DFT results

Task: estimate the GGA-PBEsol result for GaAl2Sb3 in Cm.
Answer: density 4.653 g/cm³, mean distance to the nearest neighbour 2.657 Å, lattice constant a 7.532 Å, lattice constant b 13.05 Å, lattice constant c 7.533 Å and β of the conventional cell 109.4 °

Q: What does r²SCAN give for Hf2Al3C4 in P6_3/mmc?
A: The density is 7.678 g/cm³, the mean distance to the nearest neighbour is 2.092 Å, the lattice constant a is 3.320 Å, the lattice constant c is 22.02 Å and the mean distance from the Hf site to its 6 nearest neighbours is 2.376 Å.

Q: What does r²SCAN give for Ca3LaPb8 in P-4m2?
A: The density is 7.875 g/cm³, the mean distance to the nearest neighbour is 3.158 Å, the lattice constant a is 4.477 Å, the lattice constant c is 20.17 Å and the mean distance from the Pb site to its 3 nearest neighbours is 3.013 Å.

Task: estimate the GGA-PBE result for Ti2N2O in I4/mmm.
Answer: density 3.247 g/cm³, mean distance to the nearest neighbour 1.894 Å, lattice constant a 3.785 Å, lattice constant c 9.975 Å and mean distance from the Ti site to its 4 nearest neighbours 1.962 Å

Q: What does GGA-PBEsol give for MnTi2ZrO6 in R3 (remark: doubtful)?
A: The density is 5.104 g/cm³, the mean distance to the nearest neighbour is 2.005 Å, the lattice constant a is 5.207 Å, the lattice constant c is 14.05 Å and the mean distance from the Zr site to its 6 nearest neighbours is 2.115 Å.

Task: estimate the r²SCAN result for Pb2ZrSnS6 in Cm.
Answer: density 4.882 g/cm³, mean distance to the nearest neighbour 2.480 Å, lattice constant a 12.26 Å, lattice constant b 8.712 Å, lattice constant c 5.221 Å and β of the conventional cell 94.83 °

Task: estimate the GGA-PBEsol result for ordered In0.5Al0.5N in P3m1.
Answer: density 5.460 g/cm³, mean distance to the nearest neighbour 1.982 Å, lattice constant a 3.319 Å, lattice constant c 21.66 Å and mean distance from the Al site to its 4 nearest neighbours 1.962 Å

Task: estimate the GGA-PBEsol result for AgCuCoSn in F-43m.
Answer: density 9.869 g/cm³, mean distance to the nearest neighbour 2.672 Å, lattice constant a 6.170 Å and mean distance from the Co site to its 8 nearest neighbours 2.672 Å

Q: What does GGA-PBEsol give for MoGe in P213?
A: The density is 9.271 g/cm³, the mean distance to the nearest neighbour is 2.484 Å, the lattice constant a is 4.943 Å and the mean distance from the Mo site to its 13 nearest neighbours is 2.828 Å.

Q: What does GGA-PBEsol give for PbTiO3 in P6_3/mmc?
A: The density is 8.079 g/cm³, the mean distance to the nearest neighbour is 2.063 Å, the lattice constant a is 5.608 Å and the mean distance from the Pb site to its 12 nearest neighbours is 2.832 Å.
In the lab, PbTiO3 (P4mm) shows a density of 7.9 g/cm³ (single crystal).

Task: estimate the GGA-PBE result for TaMo2 in I4/mmm.
Answer: density 12.52 g/cm³, mean distance to the nearest neighbour 2.755 Å, lattice constant a 3.201 Å, lattice constant c 9.657 Å and mean distance from the Mo site to its 10 nearest neighbours 2.851 Å

Task: estimate the PBE+D3(BJ) result for MoNb3S4Se4 in P3m1.
Answer: density 5.777 g/cm³, mean distance to the nearest neighbour 2.503 Å, lattice constant a 3.321 Å, lattice constant c 24.64 Å and mean distance from the Mo site to its 6 nearest neighbours 2.487 Å

Task: estimate the rev-vdW-DF2 result for CrS2 in I-42d (remark: doubtful: the cells may be in different spin or electronic states, so their differences needn't come from the stated change).
Answer: density 3.023 g/cm³, mean distance to the nearest neighbour 2.172 Å, lattice constant a 5.100 Å and shortest distance from Cr to another atom 2.172 Å

Task: estimate the GGA-PBEsol result for HfNbCN in P3m1.
Answer: density 10.71 g/cm³, mean distance to the nearest neighbour 2.254 Å, lattice constant a 3.051 Å, lattice constant c 5.720 Å and mean distance from the Nb site to its 6 nearest neighbours 2.246 Å

Task: estimate the GGA-PBEsol result for Na2YS2F in Cmmm.
Answer: density 2.814 g/cm³, mean distance to the nearest neighbour 2.484 Å, lattice constant a 7.167 Å, lattice constant b 8.223 Å, lattice constant c 4.366 Å and mean distance from the S site to its 6 nearest neighbours 2.819 Å

Task: estimate the GGA-PBE result for Sn6S3Se2Te in P4/mmm.
Answer: density 5.522 g/cm³, mean distance to the nearest neighbour 2.975 Å, lattice constant a 4.267 Å, lattice constant c 18.07 Å and mean distance from the Sn site to its 6 nearest neighbours 3.015 Å